Calculated properties

1. orthorhombic GaIrSe₃ (space group No. 62): r2SCAN+rVV10 calculated band gap 1.58 eV
2. tetragonal ZrP₂O₆S (space group No. 122): DFT-HSE06 calculated band gap 3.44 eV
3. tetragonal Mg₄PdPtAg₂ (space group No. 123): r2SCAN+rVV10 calculated band gap 0.00 eV
4. tetragonal Al₂SiSe (space group No. 122): DFT-HSE06 calculated band gap 1.76 eV
5. GaBP2 (space group P-4m2): G0W0 with spin-orbit coupling calculated band gap 1.36 eV
6. monoclinic AgSi₂P₃ (space group No. 9): DFT-HSE06 calculated band gap 0.87 eV
7. monoclinic YAgO₂ (space group No. 14): DFT-HSE06 calculated band gap 1.85 eV
8. rhombohedral Cu₉Cd₃SnSb₃S₁₃ (space group No. 146): DFT-HSE06 calculated band gap 2.05 eV
9. orthorhombic Cs₂TeSe₂ (space group No. 36): DD-RSH-CAM with spin-orbit coupling calculated band gap 2.06 eV
10. triclinic ordered Hf₀.₂₅Ti₀.₇₅O₂ (space group No. 2): DFT-HSE06 calculated band gap 4.06 eV
11. chalcopyrite LiAlTe₂: G0W0 with spin-orbit coupling calculated band gap 3.53 eV
12. rhombohedral LuScPtB₃C₃Bi (space group No. 146): DFT-HSE06 (remark: without spin-orbit coupling) calculated band gap 0.22 eV
13. tetragonal Al₂SnTe (space group No. 122): DFT-HSE06 calculated band gap 1.64 eV
14. BaTiF6 (space group R-3m): DD-RSH-CAM with spin-orbit coupling calculated band gap 10.55 eV
15. cubic Y₃Ag₃Sb₄ (space group No. 220): DFT-HSE06 calculated band gap 0.92 eV
16. monoclinic K₄Hf₂(O₂)F₁₀ (space group No. 12): r2SCAN0 calculated band gap 7.67 eV